DFT results

compound & case & theory & remark & result \\
\hline
amorphous TiO2 with 4.1 OH per nm² & reaction MoCl5 → MoCl4* + Cl* at a full inhibitor layer of 3-hexyne (bound by hexyne + H* → C6H11*; 2.7 per nm²), 1.46 nm² cell & r²SCAN+rVV10 & not checked against measurements; from a constrained structure, not a true saddle; one patch of a glass that a learned potential made & E_TS − E(separated reactants) -0.25 eV; E_a from the adsorbed state 0.74 eV; transition-state energy difference between the inhibited and uninhibited surfaces (inhibited − uninhibited, each at its best site) 1.16 eV \\
hydrogenated a-SiC containing 42 atom % H (Si40C44H60 supercell) & reaction Si-H + H2O → Si-OH + H2 of one molecule with one Si-H bond, one 1.48 Å bond taken as typical, bond lengths at the attacked Si: 1.48 Å to H and 1.87, 1.89, 1.90 Å to C, outgoing H attached to 1 Si & r²SCAN on r²SCAN+rVV10 geometries & barely checked against measurements; the glass is a bond-switching model; other bonds change too; probably about 0.2 eV too low, to judge by coupled cluster on molecules & E(TS) − E(free molecule) − E(empty glass) 2.53 eV; reaction barrier measured from the molecule's most stable state beside the bond 2.68 eV \\
clean copper (111) surface & reaction [C4H9S]* + TaCl5 → Cl* + [C4H9S]TaCl4 at a full inhibitor layer of butanethiol (bound by BuSH → C4H9S* + ½ H2; 6.1 per nm²), less one molecule per cell,, simulation cell cross-section 1.48 nm² & r²SCAN+rVV10 & not checked against measurements; from a constrained structure, not a true saddle; the top may be a constrained point on the way into the layer & E_TS − E(separated reactants) 0.19 eV \\
disordered RuO2 layer on Ru(0001), with 3.8 OH per nm² (a model of ruthenium's native oxide) & reaction O-H* + Hf(NMe2)4 → O-Hf(NMe2)3* + HNMe2 (Hf(NMe2)4 = tetrakis(dimethylamido)hafnium) at a full inhibitor layer of acetic acid (bound by AcOH + OH* → C2H3O2* + H2O; 3.8 per nm²), less one molecule per cell,, 1.57 nm² cell & optB88-vdW//r²SCAN+rVV10 & not checked against measurements; from a constrained structure, not a true saddle; its electronic state is in doubt; one patch of a glass that a learned potential made; other bonds change too; the reference layer relaxed to a lower form & E_TS − E(separated reactants) -2.42 eV; transition-state energy difference between the inhibited and uninhibited surfaces (inhibited − uninhibited, each at its best site) 0.80 eV \\
non-crystalline SiO2 with 4.1 surface OH groups per square nanometer & reaction O-[C5H13O2Si]* + HfCl4 → O-HfCl3* + [C5H13O2Si]Cl at a full inhibitor layer of trimethoxy(propyl)silane (bound by Si(nPr)(OMe)3 + H* → SiC5H13O2* + CH4O; 2.8 per nm²), less one molecule per cell,, simulation cell cross-section 1.45 nm² & r²SCAN+rVV10 & not checked against measurements; an unconfirmed saddle; one patch of a glass that a learned potential made; the slab has a lower form & E_TS − E(separated reactants) 0.80 eV; E_a from the adsorbed state 2.07 eV \\
TiN(111) with NH adsorbed at full coverage in the would-be N positions of the next layer & reaction N-H* + RuO4 → N* and (RuO4·H)*, simulation cell cross-section 0.93 nm² & rev-vdW-DF2//r²SCAN+rVV10 & r2SCAN+rVV10 missed its lab check on barriers & E_TS − E(separated reactants) -1.57 eV \\
amorphous Si40O40N18C10H14 cell representing SiOCN with 11 at.% H & reaction Si-O + HF → Si-F + H-O of one molecule with one Si-O bond, one representative 1.66 Å bond in a 120° Si–O–Si linkage, with 2 O, 1 N and 1 C ligands on the attacked Si and 2 Si on the leaving O & r²SCAN+rVV10 & barely checked against measurements; the glass is a bond-switching model; probably about 0.2 eV too low, to judge by coupled cluster on molecules; the attacked bond doesn't fully break & E(TS) − E(free molecule) − E(empty glass) 1.21 eV; reaction barrier measured from the molecule's most stable state beside the bond 1.74 eV \\
clean molybdenum (110) surface & reaction Ru(tmm)(CO)3 → Ru(tmm)(CO)2* + CO* (Ru(tmm)(CO)3 = tricarbonyl(trimethylenemethane)ruthenium) at a full inhibitor layer of butanal (bound by butanal → C4H7O* + ½ H2; 5.9 per nm²), less one molecule per cell,, simulation cell cross-section 1.54 nm² & optB88-vdW//r²SCAN+rVV10 & not checked against measurements; from a constrained structure, not a true saddle; the inhibitors move aside, over an unknown barrier; the top may be a constrained point on the way into the layer & E_TS − E(separated reactants) 1.68 eV; transition-state energy difference between the inhibited and uninhibited surfaces (inhibited − uninhibited, each at its best site) 6.18 eV \\
non-crystalline Al2O3 with 7.2 surface OH groups per square nanometer & reaction O-H* + MoOCl4 → O-MoOCl3* + HCl at a full inhibitor layer of acetic acid (bound by AcOH + OH* → C2H3O2* + H2O; 5.4 per nm²), simulation cell cross-section 1.11 nm² & HSE06-D3(BJ)//r²SCAN+rVV10 & not checked against measurements; one patch of a glass that a learned potential made; the reference layer relaxed to a lower form; the slab has a lower form & E_TS − E(separated reactants) 2.08 eV; E_a from the adsorbed state 3.08 eV; transition-state energy difference between the inhibited and uninhibited surfaces (inhibited − uninhibited, each at its best site) 3.46 eV; reaction energy to the adsorbed products, relative to the separated reactants 0.55 eV; reaction energy to the fully separated products, referenced to the separated reactants 0.93 eV \\
amorphous Si3N4 with surface densities of 4.3 NH2 and 4.3 NH per nm² & reaction N-H* + Hf(OtBu)4 → N-Hf(OtBu)3* + tBuOH (Hf(OtBu)4 = tetrakis(tert-butoxo)hafnium) at a full inhibitor layer of acetic acid (bound by AcOH + NH2* → C2H3O2* + NH3; 4.3 per nm²), simulation cell cross-section 1.16 nm² & ωB97M-V//r²SCAN+rVV10 & not checked against measurements; from a constrained structure, not a true saddle; its edge-sharing tetrahedra may be unusually reactive; one patch of a glass that a learned potential made; the slab has a lower form & E_TS − E(separated reactants) 1.22 eV; transition-state energy difference between the inhibited and uninhibited surfaces (inhibited − uninhibited, each at its best site) 2.29 eV \\
clean tungsten (110) surface & reaction HfCp(NMe2)3 → C11H22HfN3* + H* (by C-H scission; HfCp(NMe2)3 = (cyclopentadienyl)tris(dimethylamido)hafnium) at a full inhibitor layer of butylphosphonic acid (bound by BuPO3H2 → PC4H10O3* + ½ H2; 5.4 per nm²), less one molecule per cell,, simulation cell cross-section 1.48 nm² & rev-vdW-DF2//r²SCAN+rVV10 & not checked against measurements; from a constrained structure, not a true saddle; the reference layer relaxed to a lower form & E_TS − E(separated reactants) 5.77 eV; E_a from the adsorbed state 6.27 eV; transition-state energy difference between the inhibited and uninhibited surfaces (inhibited − uninhibited, each at its best site) 8.44 eV \\
bare TiSi2 (C54) (001) & reaction MoCl5 → MoCl4* + Cl* at a full inhibitor layer of acetylacetone (enol) (bound by Hacac → C5H7O2* + H*; 2.6 per nm²), simulation cell cross-section 1.57 nm² & rev-vdW-DF2//r²SCAN+rVV10 & not checked against measurements; an unconfirmed saddle; its electronic state is in doubt; the inhibitors move aside, over an unknown barrier; the slab has a lower form & E_TS − E(separated reactants) -1.89 eV; transition-state energy difference between the inhibited and uninhibited surfaces (inhibited − uninhibited, each at its best site) 4.91 eV \\
amorphous silicon nitride with 20 at.% incorporated H (SiN:H, simulated as Si44N62H26) & reaction Si-N + H2S → Si-SH + H-N of one molecule with one Si-N bond, one typical 1.77 Å Si–N bond, bonded neighbours: 1 H and 3 N for the target Si, 3 Si for the outgoing N, whose back-bonds lie at 106° and 126° to the bond & r²SCAN on r²SCAN+rVV10 geometries & barely checked against measurements; the glass is a bond-switching model; other bonds change too; probably about 0.2 eV too low, to judge by coupled cluster on molecules; the highest of 2 saddles; a higher saddle may lie on the way & E(TS) − E(free molecule) − E(empty glass) 2.71 eV; reaction barrier measured from the molecule's most stable state beside the bond 0.97 eV \\
non-crystalline Ta2O5 with 4.7 surface OH groups per square nanometer & reaction O-H* + MoO2Cl2 → O-MoOCl2(OH)* at a full inhibitor layer of acetic acid (bound by AcOH + OH* → C2H3O2* + H2O; 3.9 per nm²), less one molecule per cell,, simulation cell cross-section 1.27 nm² & rev-vdW-DF2//r²SCAN+rVV10 & not checked against measurements; from a constrained structure, not a true saddle; one patch of a glass that a learned potential made; the slab has a lower form & E_TS − E(separated reactants) 0.05 eV; E_a from the adsorbed state 1.51 eV; transition-state energy difference between the inhibited and uninhibited surfaces (inhibited − uninhibited, each at its best site) 1.47 eV \\
clean ruthenium (0001) surface & reaction HfCl4 → HfCl3* + Cl* at a full inhibitor layer of bis(dimethylamino)dimethylsilane (bound by SiMe2(NMe2)2 → SiC6H17N2* + ½ H2; 1.9 per nm²), simulation cell cross-section 1.57 nm² & r²SCAN+rVV10 & not checked against measurements; an unconfirmed saddle; the inhibitors move aside, over an unknown barrier & E_TS − E(separated reactants) -0.73 eV; E_a from the adsorbed state 0.13 eV; transition-state energy difference between the inhibited and uninhibited surfaces (inhibited − uninhibited, each at its best site) 2.09 eV \\
non-crystalline HfO2 with 6.7 surface OH groups per square nanometer & reaction O-H* + HfCl4 → O-HfCl3* + HCl at a full inhibitor layer of butylamine (bound by BuNH2 + OH* → C4H10N* + H2O; 4.2 per nm²), less one molecule per cell,, simulation cell cross-section 1.19 nm² & r²SCAN+rVV10 & not checked against measurements; an unconfirmed saddle; one patch of a glass that a learned potential made & E_TS − E(separated reactants) -0.94 eV; E_a from the adsorbed state 1.09 eV; transition-state energy difference between the inhibited and uninhibited surfaces (inhibited − uninhibited, each at its best site) 0.70 eV \\
clean cobalt (0001) surface & reaction Ru(EtCp)2 → C14H17Ru* + H* (by C-H scission; Ru(EtCp)2 = bis(ethylcyclopentadienyl)ruthenium) at a full inhibitor layer of butanal (bound by butanal → C4H7O* + ½ H2; 6.1 per nm²), less one molecule per cell,, simulation cell cross-section 1.47 nm² & r²SCAN+rVV10 & not checked against measurements; the reference layer relaxed to a lower form & E_TS − E(separated reactants) 0.93 eV; E_a from the adsorbed state 1.37 eV; transition-state energy difference between the inhibited and uninhibited surfaces (inhibited − uninhibited, each at its best site) 1.54 eV; reaction energy to the adsorbed products, relative to the separated reactants 0.64 eV \\
amorphous WO3 with 4.1 OH per nm² (a model of tungsten's native oxide) & reaction MoCl5 → MoCl4* + Cl* at a full inhibitor layer of butanethiol (bound by BuSH + OH* → C4H9S* + H2O; 4.1 per nm²), 1.46 nm² cell & HSE06-D3(BJ)//r²SCAN+rVV10 & not checked against measurements; from a constrained structure, not a true saddle; one patch of a glass that a learned potential made & E_TS − E(separated reactants) -1.12 eV; transition-state energy difference between the inhibited and uninhibited surfaces (inhibited − uninhibited, each at its best site) -0.17 eV \\
SiO2 (amorphous, Si:OH = 6:1, model formula Si36O75H6) & reaction Si-OH + HF → Si-F + H2O of one molecule with one Si-OH bond, lowest among the bonds of this kind examined & r²SCAN+rVV10 & barely checked against measurements; the glass is a bond-switching model; probably about 0.2 eV too low, to judge by coupled cluster on molecules & E(TS) − E(free molecule) − E(empty glass) 0.30 eV \\
Si28B6P4O75 model of BPSG with three B and two P for every 14 Si & reaction B-O + NH3 → B-NH2 + H-O of one molecule with one B-O bond, at one 1.36 Å bond selected for low product energy, attacked B coordinated by 3 O, leaving O by 1 B and 1 Si, B–O–Si angle 149° & rev-vdW-DF2 on r²SCAN+rVV10 geometries & barely checked against measurements; the glass is a bond-switching model; probably about 0.2 eV too low, to judge by coupled cluster on molecules & E(TS) − E(free molecule) − E(empty glass) 0.60 eV; reaction barrier measured from the molecule's most stable state beside the bond 1.53 eV \\
FSG dielectric (SiOF) with [F] = 7 at.% (Si36F8O68) & reaction Si-O + HF → Si-F + H-O of one molecule with one Si-O bond, single typical site: bond length 1.63 Å, Si under attack with 4 O neighbors, departing O with 2 Si neighbors and a bond angle of 130° & rev-vdW-DF2 on r²SCAN+rVV10 geometries & barely checked against measurements; the glass is a bond-switching model; probably about 0.2 eV too low, to judge by coupled cluster on molecules & E(TS) − E(free molecule) − E(empty glass) 1.05 eV; reaction barrier measured from the molecule's most stable state beside the bond 0.88 eV \\
clean Ge(001)-(2×1) surface & reaction GeH4(g) → GeH3* + H* (dissociative adsorption; GeH3 goes to the P atom and H to the Ge atom) at the two atoms of one dimer (bare Ge and bare P), periodic surface cell, 2.56 nm² & HSE06-D3(BJ)//r²SCAN+rVV10 & r2SCAN+rVV10 missed its lab check on barriers; its electronic state is in doubt & saddle-point energy relative to the separated reactants 0.08 eV \\
wurtzite CoO(0001) with 5.7 bridging OH per nm² (a model of native cobalt oxide) & reaction HfCl4 → HfCl4* (between the inhibitors) at a full inhibitor layer of aniline (bound by aniline + OH* → C6H6N* + H2O; 3.6 per nm²), simulation cell cross-section 1.40 nm² & rev-vdW-DF2//r²SCAN+rVV10 & not checked against measurements; a lower path may exist; the top may be a constrained point on the way into the layer; this method nearly closes the oxide's gap & E_TS − E(separated reactants) -0.48 eV; E_a from the adsorbed state 1.82 eV \\
hydroxylated ZrO2(-111) in the monoclinic phase, with 4.5 bridging OH/nm² & reaction O-H* + Ru(tmm)(CO)3 → O-Ru(CO)3(tmm·H)* (Ru(tmm)(CO)3 = tricarbonyl(trimethylenemethane)ruthenium) at a full inhibitor layer of acetylacetone (enol) (bound by Hacac + OH* → C5H7O2* + H2O; 3.0 per nm²), less one molecule per cell,, simulation cell cross-section 1.33 nm² & rev-vdW-DF2//r²SCAN+rVV10 & not checked against measurements; the reference layer relaxed to a lower form & E_TS − E(separated reactants) 1.17 eV; E_a from the adsorbed state 1.66 eV; transition-state energy difference between the inhibited and uninhibited surfaces (inhibited − uninhibited, each at its best site) 0.78 eV; reaction energy to the adsorbed products, relative to the separated reactants 0.50 eV \\
Mo native oxide, modeled as a-MoO3 with 4.1 OH/nm² & reaction O-H* + Ru(tmm)(CO)3 → O-Ru(CO)3(tmm·H)* (Ru(tmm)(CO)3 = tricarbonyl(trimethylenemethane)ruthenium) at a full inhibitor layer of (dimethylamino)trimethylsilane (bound by SiMe3(NMe2) + H* → SiC3H9* + C2H7N; 2.7 per nm²), simulation cell cross-section 1.46 nm² & optB88-vdW//r²SCAN+rVV10 & not checked against measurements; a higher saddle may lie on the way; a surface atom is drawn up, over an unknown barrier; an unconfirmed saddle; one patch of a glass that a learned potential made & E_TS − E(separated reactants) 0.89 eV; E_a from the adsorbed state 1.57 eV; transition-state energy difference between the inhibited and uninhibited surfaces (inhibited − uninhibited, each at its best site) 0.89 eV \\
non-crystalline InGaZnO4 & reaction In-O + H2O → In-OH + H-O of one molecule with one In-O bond, lowest among the bonds of this kind examined & PBE0-D3(BJ) on r²SCAN+rVV10 geometries & barely checked against measurements; a learned potential made the glass; probably about 0.2 eV too low, to judge by coupled cluster on molecules; the search is unsure in glasses with a metal; the molecule may have easier ways to react; the attacked bond doesn't fully break & E(TS) − E(free molecule) − E(empty glass) -0.08 eV \\